crystal  case  method  remark  energy barrier to polarisation reversal, ΔE_b [meV per formula unit]
polar orthorhombic (space group No. 29) HfO2 co-substituted with Gd (3.12% of cation sites) and Sc (3.12% of cation sites) plus compensating O-site vacancies (1.56% of O sites)  stress-free, one quasi-random Hf30GdScO63 cell, uniform polarization reversal with the polar and spacer layers swapping roles  DFT (PBEsol)  not checked against measurements; another path to the same state is lower  95.6